DFT results

crystal, symmetry, method, result
Mn3TiO8, P63mc, r2SCAN+U, 11 component of the elastic stiffness tensor in Voigt notation 302 GPa; 12 component of the elastic stiffness tensor in Voigt notation 93.8 GPa; 13 component of the elastic stiffness tensor in Voigt notation 89.5 GPa; 33 component of the elastic stiffness tensor in Voigt notation 212 GPa; 44 component of the elastic stiffness tensor in Voigt notation 68.3 GPa
GdCoSi, "P4/nmm, tetragonal", DFT-r2SCAN, E_f -0.67 eV atom⁻¹